Computed values

compound & case & theory & remark & ΔE_ads for the molecularly adsorbed state (negative = stable) [eV] \\
\hline
amorphous SiO2 with 4.1 OH per nm² & tricarbonyl(trimethylenemethane)ruthenium adsorbed on a full inhibitor layer of (dimethylamino)trimethylsilane (bound by SiMe3(NMe2) + H* → SiC3H9* + C2H7N; 2.8 per nm²), 1.45 nm² cell & rev-vdW-DF2//r²SCAN+rVV10 & not checked against measurements; one patch of a glass that a learned potential made; the slab has a lower form & -0.45 \\